Calculated properties

formula, space group, case, method, remark, result
AgCd2GaSe4, I-42m, -, HLE16, -, mean electron mass 0.18 m_e
RuRh4Al5, "P4/mmm, #123", "(101)-oriented surface, slab thickness = 11.7 Å", DFT (PBEsol), -, work function 4.02 eV
AgSbSe, "Pnma, #62", -, PET-OMAD-S+D3(BJ) (machine-learned potential), -, volume 27.2 Å³/atom
MgPb2SSe2, "P3m1, #156", "(11-20)-oriented surface, slab thickness = 10.2 Å", DFT (PBEsol), -, electron affinity 3.55 eV
Ba6NO3F2, "C2/m, #12", "cesium on the barium site (site 2 of 2), substitution level 1/18", HSE12, -, density of states within about 0.4 eV of the Fermi level 0.146 states/eV per atom
Co4InS8, "F-43m, #216", "neutral cobalt antisite on the sulfur site (3-fold site), periodic cell with 26 atoms", HSE06 hybrid DFT, -, density of states within about 0.4 eV of the Fermi level 0.209 states/eV per atom; spin polarisation near the Fermi level 24.12 %; net spin moment of the cell 1.076 μB; largest spin moment on one atom 2.145 μB
La3Ag4Sn2Ge2, "C2/m, #12", "(110)-oriented surface, slab thickness = 6.5 Å", r2SCAN meta-GGA, -, mean distance to the nearest neighbour 2.799 Å; distance between the film's outermost nuclei 4.782 Å; shortest distance between two atoms 2.577 Å
PbZnTe2, "R3m, #160", "2D sheet, 2 ML", r2SCAN+D3(BJ), doubtful, ionization energy 5.54 eV
Y2AgGa9, "P4/mmm, #123", -, rMS-RPBEl, -, density of states within about 0.4 eV of the Fermi level 0.306 states/eV per atom
Mo2V2S5Te3, "Cm, #8", "antimony on the tellurium site (site 3 of 3), substitution level 1/6", r2SCAN+D3(BJ), -, substitution energy 0.55 eV
Mg8Pt2Bi3, "Cmmm, #65", "(110)-oriented surface, slab thickness = 15.3 Å", BLYP, -, work function 2.68 eV
Al4Se3S3, Cm, -, rVV10, -, energy of formation -1.00 eV/atom
BaSr3S4, "P4/mmm, #123", "(110)-oriented surface, slab thickness = 6.1 Å", DFT (PBEsol), -, ionization energy 4.26 eV
Nb3Ru, "Immm, #71", "(010)-oriented surface, slab thickness = 9.0 Å", r2SCAN+SOC, doubtful: it includes the strain energy of another functional's geometry, surface energy 2.43 J/m2
Ag3Cu, R-3m, -, DFT (PBEsol), -, energy of formation 0.07 eV/atom
BaCaSi, Pnma, "(100) surface, 8.4 Å film", HSE06 hybrid DFT, -, work function 3.62 eV